Within G0W0@r2SCAN, before the exciton, Ge6Si6PoS23 (#1) is found to have a theoretical Eg (G0W0, no excitonic correction) of 3.00 eV.

Within G0W0@r2SCAN, before the exciton, Cs2Ba2SrO4 (#164) is found to have a theoretical Eg (G0W0, no excitonic correction) of 3.06 eV.

Sn2GeO6 (#136) was studied in G0W0@r2SCAN, before the exciton, where its theoretical Eg (G0W0, no excitonic correction) equals 3.43 eV.

orthorhombic CaHfO3 (#62) was studied in G0W0@r2SCAN, before the exciton, where its theoretical Eg (G0W0, no excitonic correction) equals 6.88 eV.

Within G0W0@r2SCAN, before the exciton, CsAlTe2 (#15) is found to have a theoretical Eg (G0W0, no excitonic correction) of 3.58 eV.

Within G0W0@r2SCAN, before the exciton, Sn3Si2O(PO4)6 (#148) is found to have a theoretical Eg (G0W0, no excitonic correction) of 7.96 eV.

Sc2IF5 (#123) was studied in G0W0@r2SCAN, before the exciton, where its theoretical Eg (G0W0, no excitonic correction) equals 5.36 eV.

S6O17 (#1) was studied in G0W0@r2SCAN, before the exciton, where its theoretical Eg (G0W0, no excitonic correction) equals 6.44 eV.

Hf5Sn7O24 (P1) was studied in G0W0@r2SCAN, before the exciton, where its theoretical Eg (G0W0, no excitonic correction) equals 5.25 eV.

Within G0W0@r2SCAN, before the exciton, Li2Mg5In2O9 (Cm) is found to have a theoretical Eg (G0W0, no excitonic correction) of 5.56 eV.

TiSn5O12 (P2/c) was studied in G0W0@r2SCAN, before the exciton, where its theoretical Eg (G0W0, no excitonic correction) equals 4.23 eV.

Within G0W0@r2SCAN, before the exciton, Hf2ZrGeO8 (#121) is found to have a theoretical Eg (G0W0, no excitonic correction) of 6.50 eV.

Ga11Al12Ge2As23 (P3m1) was studied in G0W0@r2SCAN, before the exciton, where its theoretical Eg (G0W0, no excitonic correction) equals 0.85 eV.

PdHf15O32 (#1) was studied in G0W0@r2SCAN, before the exciton, where its theoretical Eg (G0W0, no excitonic correction) equals 3.70 eV.